First-principles data

| Crystal | Space group | Case | Functional | Remark | Result |
|---|---|---|---|---|---|
| non-crystalline TiSi2O6 | - | one HCl molecule, lowest-energy solute site in one amorphous cell, centred 3.12 Å from the nearest atom of the solute-free host, minimum solute–host separation r(H–O) = 2.18 Å | PBE0-D3(BJ) on r2SCAN+rVV10 geometries | not checked against measurements; a learned potential made the glass; bonds of the glass change; for the intact gas, which may also react with the glass; counted from a lower form of the glass | solution energy (relative to the free gas, negative if bound) -0.41 eV |
| cubic AlP | F-43m | tensile loading in the [110] direction, uniaxial stress state | r²SCAN | - | effective elastic modulus of the slowest sound wave at tensile strain ε = 22.5% 7.4 GPa |
| amorphous In-Zn-O with In:Zn = 1:5 | - | H atom (neighbours Zn at 1.66 Å (which has 3 O), Zn at 1.68 Å (3 O); nearest O at 2.60 and 2.76 Å) at interstitial H (charge -1; as H on metal; nearest metals Zn at 1.7 Å, Zn at 1.7 Å, Zn at 2.9 Å, Zn at 3.1 Å and Zn at 3.2 Å) | r²SCAN | such values missed their lab check, which had only other elements; a learned potential made the glass; usually not the lowest form at this charge | ²H C_Q 0.057 MHz; quadrupolar asymmetry parameter η_Q 0.56 |
| GaAs | - | boron-for-gallium substitution complexed with a missing gallium atom, charge 0, spin 3/2, about Cs symmetry, nucleus: As with 4 Ga at 2.45 to 2.47 Å, 8.35 Å from the atom with the most spin | DD-PBE0 on HSE06 geometries | the ground state is unsure; rough, as it's sensitive to the k-mesh | ⁷⁵As nuclear quadrupole coupling constant 17.9 MHz |
| unsupported 7-cation-layer slab model of the (0001) surface of α-Al2O3 (corundum, R-3c) | - | bare (2×2) cell, 1 Sc_Al per 78 Å², dopants in the cation layer beneath the outermost one, indexed on a 4.8 × 4.8 × 13.0 Å cell | r2SCAN on r2SCAN+rVV10 geometries | the same calculation in r2SCAN+rVV10 missed its lab check | E_seg (vs. film center, < 0 favorable) -0.126 eV per Sc |
| Si on As's site with added H near the interface of Al2O3 on As-terminated In0.5Ga0.5As(001) | - | 3.8 Å into the In0.5Ga0.5As from interface 1, the upper As-terminated (001) face of In0.5Ga0.5As against Al2O3 | HISS | one site in one model; one charge is only metastable; the passivant doesn't stay bonded at the defect; its depth differs with its charge; the same calculation in HSE06 missed its lab check | ε(0/-1) − E_VBM, In0.5Ga0.5As 1.77 eV; ε(0/-2) − E_VBM, In0.5Ga0.5As 1.26 eV |
| GaN | - | scandium-for-gallium substitution complexed with a tin-for-gallium substitution, charge +1, atom: N with 2 Ga at 1.95 to 1.96 Å, 1 Sn at 2.03 Å and 1 Sc at 2.10 Å, 2.0 Å from the defect | r2SCAN ΔSCF | such values missed their lab check | N 1s core-level shift relative to the perfect crystal 0.44 eV; initial-state component of the nitrogen 1s XPS chemical shift, referenced to the defect-free host 0.46 eV; final-state contribution to the N 1s core-level shift relative to the perfect crystal -0.02 eV |
| α-cristobalite SiO2(101) surface with 4.9 single silanol groups per nm² | - | C atom (in C2CoNO3; bonded to O and Co; one of 2 alike) of the adsorbed product of the step Co(CO)3(NO) → Co(CO)2(NO)* + CO, adsorbed at a surface density of 0.61 × 10¹⁴ per cm² | PBEsol ΔSCF on r2SCAN+rVV10 geometries | not checked against measurements; the product may have lower forms | ΔBE(C 1s) vs. C bonded to O and Co in Co(CO)3(NO)(g) -1.14 eV |
| amorphous Ga-Zn-O with Ga:Zn = 1:1 | - | Zn atom (neighbours O at 1.94, 2.02, 2.18 and 2.22 Å; nearest metal Zn at 2.78 Å; 3.61 Å from the defect) at an O vacancy holding one H (charge 0; as H on metal; the missing O was bonded to 1 Ga and 3 Zn; nearest metals Zn at 1.7 Å, Zn at 2.0 Å, Ga at 2.2 Å, Zn at 2.7 Å and Zn at 3.0 Å) | LAK on r2SCAN geometries | not checked against measurements; a learned potential made the glass; it may ionize in a larger cell; the isotropic part lacks core polarization; this form is never the stable one in HSE06 | isotropic value of the ⁶⁷Zn hyperfine A tensor 300 MHz; ⁶⁷Zn HFC tensor principal value of least magnitude 290 MHz; principal ⁶⁷Zn hyperfine coupling constant of intermediate magnitude 293 MHz; ⁶⁷Zn hyperfine coupling A_zz (largest-magnitude principal value) 316 MHz |
| an N vacancy with added F near the interface of Si3N4 on the polar faces of GaN | - | 1.5 Å into the amorphous Si3N4 from interface 1, the Ga face, (0001), of GaN against Si3N4 | r²SCAN | one site in one model; the glass itself may hold the carrier; the defect moves or rebonds away from this site; the same calculation in HSE06 missed its lab check | ε(+2/0) − E_VBM, GaN 0.96 eV |
| H_i point defect near the interface of a-Al2O3 on a-SiO2 | - | 2.6 Å deep in the amorphous Al2O3 measured from interface #1, number of bonds: 1 to O for charge +1 e, 2 to Al for charge -1 e | r²SCAN | one site in one model; its depth differs with its charge; the same calculation in HSE06 missed its lab check | (+1/-1) charge transition level above the VBM of amorphous Al2O3 2.72 eV |
| monoclinic HfO2 | P21/c | Ba on Hf's site next to Ta on Hf's site, in its lowest form at each charge | HSE06 | the spin is unsure; the pair may not be bound; the supercell may bias an open shell's anisotropy; not checked against measurements | lowest diagonal component of the elastic dipole tensor in its principal axes, for charge state -3 and a Fermi level at the valence band edge (positive if it swells the crystal) 19.4 eV; intermediate principal value of the elastic dipole tensor (positive = expansive) for charge state -3, Fermi level at the VBM 26.6 eV; maximum eigenvalue of the elastic dipole tensor P_ij for q = -3 and E_F = E_VBM (positive = expansive) 40.4 eV |
| β-Si3N4(0001) with 6.0 OH/nm² and 6.0 NH/nm² | - | band of the N-H stretch of weakly hydrogen-bonded NH bonded to two Si (one mode per cell) at the reacting site after the step O-H* + SiMe3(NMe2) → O-SiMe3* + HNMe2, simulation cell of 1.5 nm² | PBEsol | the product may have lower forms | mean bond distance of the stretching bonds 1.024 angstrom |
| θ-Al2O3 | C2/m | nitrogen-for-oxygen substitution complexed with a missing aluminum atom, charge +1, spin 1/2, on the Al site with 4 O at a mean 1.77 Å and the O site with 3 Al at a mean 1.83 Å, about C1 symmetry, nucleus: O with 1 N at 1.20 Å and 2 Al at 2.00 to 2.07 Å, 1.2 Å from the atom with the most spin | HSE06 | - | ¹⁷O A-tensor eigenvalue of smallest magnitude 20.2 MHz; principal component of A(¹⁷O) with the second-largest magnitude 29.0 MHz; largest-magnitude principal value of the ¹⁷O hyperfine tensor -74.3 MHz; core-polarization contribution to the ¹⁷O isotropic hyperfine coupling constant 23.3 MHz |
| amorphous In-Zn oxide (In:Zn = 5:1) | - | O atom (bonded to 2 In and 2 Zn at 1.93 to 2.16 Å), defect-free, quenched sample 7 | r2SCAN with semicore states | such values missed their lab check; a learned potential made the glass | C_Q (e²qQ/h) of ¹⁷O 1.07 MHz |
| gas-phase protolysis Nb((CH3)3CN)(N(CH3)2)3 + CH3CH(CH3)OH → Nb(CH3CH(CH3)O)((CH3)3CN)(N(CH3)2)2 + HN(CH3)2 | - | - | ωB97X-D3(BJ) | - | Nb-O bond length in the first product (bond formed by the reaction) 1.92 angstrom; Mayer bond index for the Nb-O bond formed in the first product 0.87; first product's Hirshfeld charge on niobium 0.80 e; new H–N bond length in the second product 1.01 angstrom; Mayer's bond order for the new hydrogen-nitrogen bond in the second-listed product 0.98 |